rev-vdW-DF2 predicts that Hf3S4SeTe (P3m1) (+0.8% biaxial strain parallel to (0001)) has a volume of 23.9 Å^3/atom.

DFT (PBEsol) predicts that Na2CoNiO4 (C2/m) has a volume of 9.5 Å^3/atom.